According to PBE+D3, tetragonal LaOBiS2 has a volume of 23.0 Å³/atom.